When a substrate-free brookite-type TiO₂ film ((100) orientation, 8 cation layers) (9.2 x 5.4 x 5.1 Å reference cell for hkl, uncovered surfaces) is calculated with LDA on r2SCAN+rVV10 geometries (remark: not checked against measurements), the γ_surf (mean of both faces) is 1.21 J/m2 and the absolute difference in E_vac between the top and bottom surfaces is 0.02 eV.
We ran PBEsol on Cu substituting for Al at the (101)[010] symmetric tilt grain boundary in θ-CuAl2 (one antisite atom per 0.92 nm²) (remark: not checked against measurements; a lower structure of the clean boundary exists) and found that its Rice-Wang change in reversible work of separation per antisite atom (negative if embrittling), antisite atom at its energetically preferred site on either cleaved surface is 0.46 eV.